| formula | symmetry | case | method | remark | result |
|---|---|---|---|---|---|
| Fe3Pd4 | C2/m | - | PET-OMat-S (machine-learned potential) | - | lowest zone-center optical phonon frequency (negative if imaginary) 96.92 cm-1 |
| MoWS₃Se | - | 2D slab | hybrid DFT (HSE06) | - | lowest zone-center optical phonon frequency (negative if imaginary) 130.5 cm-1 |
| C12H16Cl4N2O6Pt | P-1 | - | HSE06+D3(BJ) | - | lowest zone-center optical phonon frequency (negative if imaginary) 41.09 cm-1 |
| ZrSrSO₆ | P312 | - | PET-OMat-S (machine-learned potential) | - | lowest zone-center optical phonon frequency (negative if imaginary) 67.40 cm-1 |
| ZnCd₇S₇Se | R3m | - | Stillinger-Weber (force field) | - | lowest zone-center optical phonon frequency (negative if imaginary) 33.57 cm-1 |
| Al₅IrCoTa | Pmm2 | - | MACE-MPA-0 (machine-learned potential) | - | lowest zone-center optical phonon frequency (negative if imaginary) 74.67 cm-1 |
| Pb₃In₂Mg₃ | Immm | - | PET-OMAD-S (machine-learned potential) | - | lowest zone-center optical phonon frequency (negative if imaginary) 25.03 cm-1 |
| Y2CoCu | P4/mmm | - | SevenNet-l3i5 (machine-learned potential) | not the ground state | lowest zone-center optical phonon frequency (negative if imaginary) 67.19 cm-1 |
| KCsGe₂As₂ | P3m1 | - | DFT-PBEsol | - | lowest zone-center optical phonon frequency (negative if imaginary) 43.20 cm-1 |
| Ti6In2O | P-3m1 | started as P-3m1 | MACE-MPA-0 (machine-learned potential) | - | lowest zone-center optical phonon frequency (negative if imaginary) 90.16 cm-1 |
| FeNiAl2 | P4/mmm | - | DFT-PBEsol | - | lowest zone-center optical phonon frequency (negative if imaginary) 199.4 cm-1 |
| Hf4N2O5 | I4cm | - | DFT-PBEsol | - | lowest zone-center optical phonon frequency (negative if imaginary) 97.52 cm-1; average electronic part of the relative permittivity 6.051; directionally averaged long-wavelength refractive index 2.460; double refraction (n_e − n_o) -0.007 |
| NbTa₃Al₄O₁₆ | C2 | - | MACE-MPA-0 (machine-learned potential) | - | lowest zone-center optical phonon frequency (negative if imaginary) 94.60 cm-1 |
| OsKCsO₄ | I-4 | - | MACE-MPA-0 (machine-learned potential) | - | lowest zone-center optical phonon frequency (negative if imaginary) 56.51 cm-1 |
| carbon bisulfide | P4₂/mnm | at 1 GPa | r2SCAN+D3(BJ) | - | lowest zone-center optical phonon frequency (negative if imaginary) 71.45 cm-1 |
| gallium orthotantalate | Cmmm | - | PET-OMat-S (machine-learned potential) | - | lowest zone-center optical phonon frequency (negative if imaginary) 76.45 cm-1 |